intermetallic Ti₃WCu₂ [P4/mmm] by r2SCAN meta-GGA -> N(E) within ~0.2 eV of E_F 1.170 states/eV per atom, Hill-averaged shear modulus G_H 46.99 GPa, E_VRH 127.8 GPa, elastic constant C11 207.3 GPa, elastic constant C12 134.4 GPa, elastic constant C13 130.1 GPa
HfFePtSi2 [I-4m2], on the lattice of HfFeNiSi2 by HSE06 hybrid DFT -> N(E) within ~0.2 eV of E_F 0.263 states/eV per atom
intermetallic Pd₂CdIn₅ [Amm2], pressure: 3 GPa by r2SCAN meta-GGA -> N(E) within ~0.2 eV of E_F 0.291 states/eV per atom
intermetallic NiZn₂In [P6₃/mmc] by r2SCAN meta-GGA -> N(E) within ~0.2 eV of E_F 0.277 states/eV per atom
intermetallic V₂CrFe [Fm3̄m], [110]–[001] shear strain: +3% by r²SCAN+rVV10 -> N(E) within ~0.2 eV of E_F 0.330 states/eV per atom, ⟨v_F⟩ 3.363 10⁵ m/s
intermetallic Ti₄Mn₃Pd [P4/mmm], -1.6% uniaxial strain parallel to [110] by r2SCAN meta-GGA (remark: doubtful) -> N(E) within ~0.2 eV of E_F 0.677 states/eV per atom, DOS spin polarization near E_F -51.23 %, max. atomic spin moment m_s 2.239 μ_B, E_strain 2.153 meV atom⁻¹, applied uniaxial stress (σ > 0 for tension) -3.017 GPa
intermetallic Mg₂RuCu [P4/mmm] by DFT (PBEsol) -> N(E) within ~0.2 eV of E_F 0.443 states/eV per atom, ⟨v_F⟩ 4.588 10⁵ m/s
calcium indium antimonide (CaIn₂Sb) [P4/mmm], pressure: 3 GPa by HISS -> N(E) within ~0.2 eV of E_F 0.405 states/eV per atom